First-principles data

Crystal; Symmetry; Case; Method; Theoretical smallest direct gap [eV]
LaHS2; P21/m; (0 1 0) face, 13.2 Å film; HSE06; 3.765